| Compound | Space group | Case | measured | Theory | Result |
|---|---|---|---|---|---|
| Pt7Sn8TcS8 | P1, triclinic | - | - | r²SCAN | ρ$_{calc}$ 9.41 g/cm^3; signed distance to the hull of all other phases (positive above) 70 meV/atom; E$_{coh}$ 4.57 eV/atom |
| CrPd$_{23}$Sb$_{12}$Te$_{12}$ | R3 | - | - | r²SCAN | ρ$_{calc}$ 8.92 g/cm^3; signed distance to the hull of all other phases (positive above) 22 meV/atom; E$_{coh}$ 3.63 eV/atom; electronic DOS g(E$_{F}$) 0.45 per eV per atom |
| CaLa$_{2}$In$_{3}$ | P-3m1 | - | - | r2SCAN+rVV10 | ρ$_{calc}$ 6.16 g/cm^3; signed distance to the hull of all other phases (positive above) 14 meV/atom; E$_{coh}$ 3.73 eV/atom; electronic DOS g(E$_{F}$) 0.56 per eV per atom |
| Ta$_{4}$Co$_{3}$ | P6/mmm | spin polarisation off | - | r²SCAN | ρ$_{calc}$ 14.86 g/cm^3; E$_{coh}$ 6.66 eV/atom; electronic DOS g(E$_{F}$) 0.844 per eV per atom |
| C$_{2}$HCl$_{5}$ | P2$_{1}$/c | - | - | r2SCAN+rVV10 | ρ$_{calc}$ 2.09 g/cm^3; signed distance to the hull of all other phases (positive above) 42 meV/atom; E$_{coh}$ 3.36 eV/atom |
| NaBS$_{2}$ | R-3c | - | - | r2SCAN+rVV10 | ρ$_{calc}$ 2.04 g/cm^3; signed distance to the hull of all other phases (positive above) 5 meV/atom; E$_{coh}$ 4.30 eV/atom |
| delafossite CuAlO$_{2}$ | R-3m | - | density = 5.104 g/cm³ (rhombohedral, X-ray) | r²SCAN | ρ$_{calc}$ 5.14 g/cm^3; E$_{coh}$ 5.58 eV/atom |
| Cd$_{2}$SnGeP$_{4}$ | I-4 | - | - | r²SCAN | ρ$_{calc}$ 4.68 g/cm^3; signed distance to the hull of all other phases (positive above) 4 meV/atom; E$_{coh}$ 3.02 eV/atom |